Within r2SCAN, F diffusion along the bcc Mo Σ5[001](210) STGB (remark: this method missed its lab check) is found to have a segregation energy from the energetically most favorable site in bulk molybdenum (negative if exothermic) of -2.68 eV.